Calculated properties

crystal	space group	functional	remark	net spin moment [μB per atom]	measured
tetragonal VIn7Ga8Sb16	I-42m	r²SCAN+rVV10	-	0.0	-
BiInO4	Cmmm	r2SCAN	-	0.0	-
D022 TiAl3	I4/mmm	r2SCAN	-	0.0	-
orthorhombic TiMoTc	Cmcm	r²SCAN+rVV10	-	0.0	-
cubic TiIn31P32	P-43m	r2SCAN	the magnetic order is undecided	0.0	-
monoclinic Cd3Te2Se	Cc	HSE06+D3	-	0.0	-
Y6GaTe2S3	C2/m	r²SCAN+rVV10	-	0.0	-
orthorhombic PbTeSe3	Pnma	r²SCANh	-	0.0	-
monoclinic FeCo6	C2/m	r2SCAN	-	2.0	-
Ta4SeS	P4mm	optB88-vdW	-	0.0	-
Ba16Sn7CS32	P1	r²SCAN+rVV10	-	0.0	-
orthorhombic HfTi3N2	Amm2	PBEsol	-	0.0	-
half-Heusler TiPdSn	F-43m	HSE06	-	0.0	-
cubic Sc3In5O12	Ia-3d	r2SCAN	-	0.0	-
hexagonal ThPdSi	P6_3mc	r2SCAN	-	0.0	-
epsilon-FeSi	P213	r²SCAN+rVV10	the magnetic order is undecided	0.0	FeSi (phase not stated): saturation moment per atom 0.1 μB (5 K, disordered alloy, per Fe atom, magnetisation measurements)
triclinic Zn2V4O9	P1	r²SCAN+U+rVV10	-	0.4	-
tetragonal LiNiNbO4	P4_122	r²SCAN+U	-	0.0	-
hexagonal MnNi3Ge2	P6_3/mmc	r²SCAN+rVV10	-	0.0	-
tetragonal SrRuP	P4/nmm	r²SCAN+rVV10	-	0.0	-
orthorhombic Ba6Ge5N2	Pmmn	r2SCAN	-	0.0	-
monoclinic Ca2MoO5	C2	r2SCAN	-	0.0	-
HfTaBe4	P6/mmm	r2SCAN	-	0.0	-
tetragonal MgAuCd2	I4/mmm	r2SCAN	-	0.0	-
C14 YMg2	P63/mmc	r2SCAN	-	0.0	-
ullmannite-type PdSbS	P213	r2SCAN	-	0.0	-
monoclinic Mg2Si2AsP3	C2	r2SCAN	-	0.0	-
CuMnTe4	P2/m	r²SCAN+rVV10	the magnetic order is undecided	0.6	-
cubic Zr6Zn23Si	Fm-3m	r2SCAN	-	0.0	-
rhombohedral MgFe2PdO6	R3	r²SCAN+U	-	0.0	-
monoclinic Mg2PdGa3	Cm	r2SCAN	-	0.0	-
tetragonal GdBiCr2O8	I-4m2	r²SCAN+rVV10	the magnetic order is undecided	0.4	-